Computed values

AlYSi (Cmcm, No. 63), relaxed using the r2SCAN functional, a the shortest axis and b the longest by LAK + Boltzmann transport with a constant mean free path (remark: the same calculation in r2SCAN missed its lab check; the mean Hall coefficient's sign depends on the scattering that is assumed; so anisotropic that a polycrystal's value can lie far from the mean) => ordinary low-field Hall coefficient R_H for B ∥ a at 295 K (negative for electrons) -0.601 ×10⁻¹⁰ m³/C, low-field Hall coefficient R_0 for H ∥ b at T = 295 K -0.220 ×10⁻¹⁰ m³/C, low-field ordinary Hall coefficient R_H at 295 K for B ∥ c 5.58 ×10⁻¹⁰ m³/C, ordinary R_H at 295 K (low-field limit, directional average, negative if electron-like) 1.58 ×10⁻¹⁰ m³/C
Ta5N6 (P6_3/mcm, No. 193), relaxed using the r2SCAN functional by PBEsol + Boltzmann transport with a constant mean free path (remark: the same calculation in r2SCAN missed its lab check; a component's sign depends on the scattering that is assumed) => ordinary low-field Hall coefficient R_H for B ∥ a at 295 K (negative for electrons) -7.83 ×10⁻¹⁰ m³/C, low-field ordinary Hall coefficient R_H at 295 K for B ∥ c -0.178 ×10⁻¹⁰ m³/C, ordinary R_H at 295 K (low-field limit, directional average, negative if electron-like) -5.28 ×10⁻¹⁰ m³/C
Zn3Lu (Pnma, No. 62), crystal structure from r2SCAN, cell edges b, a, c in order of increasing length by HSE06 + Boltzmann transport with a constant mean free path (remark: the same calculation in r2SCAN missed its lab check; a component's sign depends on the scattering that is assumed) => ordinary low-field Hall coefficient R_H for B ∥ a at 295 K (negative for electrons) 2.54 ×10⁻¹⁰ m³/C, low-field Hall coefficient R_0 for H ∥ b at T = 295 K -1.79 ×10⁻¹⁰ m³/C, low-field ordinary Hall coefficient R_H at 295 K for B ∥ c 6.00 ×10⁻¹⁰ m³/C, ordinary R_H at 295 K (low-field limit, directional average, negative if electron-like) 2.25 ×10⁻¹⁰ m³/C
ScCuSi (Pnma), r2SCAN structure, axes b < a < c by LAK + Boltzmann transport with a constant mean free path (remark: the same calculation in r2SCAN missed its lab check) => ordinary low-field Hall coefficient R_H for B ∥ a at 295 K (negative for electrons) 4.82 ×10⁻¹⁰ m³/C, low-field Hall coefficient R_0 for H ∥ b at T = 295 K -2.00 ×10⁻¹⁰ m³/C, low-field ordinary Hall coefficient R_H at 295 K for B ∥ c 14.8 ×10⁻¹⁰ m³/C, ordinary R_H at 295 K (low-field limit, directional average, negative if electron-like) 5.89 ×10⁻¹⁰ m³/C